At the RPBE ΔSCF on r2SCAN+rVV10 geometries level, a surface Ti atom (bonded to H and 5 N; 0.1 Å above the adsorbate-free surface's top heavy atom) beside the adsorbed product of the step N2H4 → NHNH2* + H* (N2H4 dissociates at a bond to H) on clean TiN(100) slab (adsorbed at a surface density of 0.86 × 10¹⁴ per cm²) (remark: its lab check passed, but had no case like this; the program warned about the relaxation's electronic state; its calibration, in a metal, may not carry over; the product may have lower forms) shows a BE(Ti 2p3/2) relative to the Fermi edge with single-line experimental calibration of 454.96 eV.